Compound	Case	Functional	Remark	Excess energy per surface area (mean of both faces, relative to the crystal) [J/m²]	Energy relative to the bulk monoclinic (P21/c) phase [meV per cation]	Magnitude of the difference between its faces' vacuum levels [eV]
freestanding (010)-oriented antipolar Pbca HfO₂ thin film with a thickness of 2 cation layers	clean slab, indexed to a 10.0 × 5.2 × 5.0 Å bulk cell	LDA on r²SCAN+rVV10 geometries	not checked against measurements; the film left that phase as it relaxed, and what it became depends on the search	1.564	1256.8	0.00
Pca2_1 Hf₀.₅Zr₀.₅O₂ (010) slab in vacuum (2 cation layers)	[001] polar axis, Hf and Zr on alternating atomic planes, pristine surfaces	r²SCAN+rVV10	not checked against measurements; the film left that phase as it relaxed, and what it became depends on the search	1.962	1665.4	0.00